| formula | space group | theory | formation energy per atom [eV atom⁻¹] | lab value |
|---|---|---|---|---|
| ScZrN2 | P-3m1 | r²SCAN | -2.1 | - |
| KMo3S3 | P63/m, No. 176 | r²SCAN | -0.9 | - |
| La6Ir2O | P21/c, No. 14 | r²SCAN | -1.1 | - |
| SnGeSb2Te2 | P3m1, No. 156 | r2SCAN+rVV10 | -0.1 | - |
| HfTa8Pt8AuAl9 | P31m, No. 157 | r²SCAN | -0.7 | - |
| Ta3As2Se | P-62m | r2SCAN+rVV10 | -0.6 | - |
| Sc3O2S2 | R-3m, No. 166 | r2SCAN+rVV10 | -3.0 | - |
| Fe5OsBe4Si6 | P4/mmm | PBEsol | -0.5 | - |
| Tl2Si2O5 | Fm-3m | HSE06 | -2.2 | - |
| TaNiIr | Pnma, No. 62 | r²SCAN | -0.5 | - |
| NbRe5Te8 | P1, No. 1 | r2SCAN+rVV10 | -0.2 | - |
| Cs4In2BiSb3 | Cmcm, No. 63 | r2SCAN+rVV10 | -0.5 | - |
| TeO2 | P3221 | r²SCAN | -1.1 | TeO2 (P41212): formation enthalpy = -321.96 kJ/mol, or -1.1123 eV/atom (298 K) |
| V2BeB5 | Cm, No. 8 | r²SCAN | -0.5 | - |
| Tc9Ni | Amm2, No. 38 | r²SCAN | 0.0 | - |
| NaCu2VO4 | I-42m, No. 121 | r2SCAN+U | -1.7 | - |
| Ta2V3Ge | Cmcm, No. 63 | r²SCAN | -0.3 | - |
| LaY3Rh3PtSbTe3 | R3m, No. 160 | r2SCAN+rVV10 | -1.3 | - |
| TiTaV2O5N | P1, No. 1 | r2SCAN+U | -2.5 | - |
| Au2In3Sn | P-4m2 | r²SCAN | -0.3 | - |
| LuMgAuS3 | R3m, No. 160 | HSEsol | -1.5 | - |
| Mg6In2N | P4/mmm, No. 123 | r²SCAN | -0.3 | - |
| Hf3Ti | P-6m2 | r²SCAN | 0.0 | - |
| Y4Cr2NbSbO14 | P2221 | r2SCAN+U | -3.2 | - |
| InVO4 | I41/amd | r²SCAN | -2.2 | - |
| Be2B2O5 | P21, No. 4 | r2SCANh | -2.8 | - |
| HgS | C2/c, No. 15 | r²SCAN | -0.2 | HgS (phase not stated): formation enthalpy = -58.2 kJ/mol (298 K) |
| YBi2Te4 | R-3m, No. 166 | rev-vdW-DF2 | -0.5 | - |
| Ba3CrO5 | P4/ncc | r2SCAN+U | -2.8 | - |
| IrAlSi6 | R-3m | r²SCAN | -0.2 | - |
| ZnAl2SnP4 | I-4, No. 82 | HSE06+D3 | -0.5 | - |
| TcTeSe | F-43m, No. 216 | r2SCAN+rVV10 | -0.5 | - |